- monoclinic PtRuNi2Si4 [Pm, monoclinic]: GGA-PBE mean distance between the ruthenium site and the 10 closest atoms 2.615 Å
- monoclinic W3Ru2Si10 [C2/m, monoclinic]: r²SCAN mean distance between the ruthenium site and the 10 closest atoms 2.587 Å